Calculated properties

rev-vdW-DF2 gives W3MoS5Se3 in Pm (at 8 GPa) a directional harmonic mean hole mass ⟨1/m<sub>h</sub>*⟩⁻¹ of 0.621 m_e.